With r²SCAN, we obtain for IrAl4 [C2/m] a root mean square Fermi velocity of 6.73 10⁵ m/s, a Drude plasma frequency for E ∥ a of 3.83 eV, an ωp,b of 5.60 eV and an ωp (E ∥ c) of 3.69 eV.
With r²SCAN, we obtain for the (0 0 1) face of MoV4C4 [I4/m, tetragonal] a surface energy γ of 1.83 J m⁻².
Calculations on the (1 1 0) face of ZnCd7Te8 [F-43m, cubic] with r2SCAN+rVV10 yield a surface energy γ of 0.37 J m⁻².
Calculations on HfMgSb2O8 [Immm, orthorhombic] with r²SCAN yield a B0 of 188 GPa.
Calculations on MoTaO4 [I41md, tetragonal] with r2SCAN+U, with HSE06's ε∞ yield a highest phonon frequency at Γ with the non-analytical term correction of 825 1/cm.
With r²SCAN, we obtain for the (0 1 0) face of Mg3Sb2 [Fdd2, orthorhombic] an ionisation energy of 5.58 eV. In the lab, Mg3Sb2 (P-3m1) shows an ionisation energy of 3.8 eV (photoemission threshold).
Calculations on Tl2GeTe4 [Pnma] (temperature: 300) with Boltzmann equation in PET-MAD, on a structure that the potential relaxed and DFT didn't yield a mode-averaged relative phonon linewidth ⟨Γ/ω⟩ (MLFF + BTE, 300 K) of 9.72 %.
With r²SCAN, we obtain for CoFe2S3 [Imm2] a B0 of 68 GPa.
With r²SCAN, we obtain for PtCoNaO4 [P4122, tetragonal] a B0 of 156 GPa.
Calculations on the (0 0 1) face of Sc3TlKTe6 [C2, monoclinic] with GGA-PBEsol yield a WF of 3.21 eV.
With r2SCAN+rVV10, we obtain for γ-GeTe [Pnma, orthorhombic] a volumetric mass density of 6.22 g cm⁻³, a decomposition energy ΔEd (compound minus competing phases) of 42 meV per atom and a cohesive energy per atom of 3.31 eV/atom. When GeTe (R3m) is measured, the density is 6.2 g/cm³ and the cohesive energy is 589 kJ/mol (heats of formation).
With r2SCAN+rVV10, we obtain for Sn4Tl3CsTeS5 [P21, monoclinic] a volumetric mass density of 5.82 g cm⁻³, a decomposition energy ΔEd (compound minus competing phases) of 47 meV per atom and a cohesive energy per atom of 3.38 eV/atom.
Calculations on NiCoSi4 [P4/mmm, tetragonal] with GGA-PBEsol yield a line resistivity at 8 nm linewidth and 300 K (square cross-section) of 24.6 μΩ-cm.
Calculations on the (100) surface of Bi4Ti3O12 [Aea2] with r²SCAN yield a surface energy γ of 1.04 J m⁻².
Calculations on B6O7N5H11 [P21] with HSE06+D3 yield a ΔHf of -1.29 eV/atom.
With r2SCAN+rVV10, we obtain for the (001) surface of Zn2AsI [Pmmn] an ionisation energy of 5.42 eV.